r²SCAN, with a whole hole run on K2OsO2Cl4 (I4/mmm, no. 139), element: O, hole: whole finished: first inflection of the O K edge with a whole hole = 529.2 eV, first peak of the O K edge with a whole hole = 529.6 eV, cross-section at the first peak of the O K edge with a whole hole = 2.668 Mb, tallest peak of the O K edge with a whole hole = 529.6 eV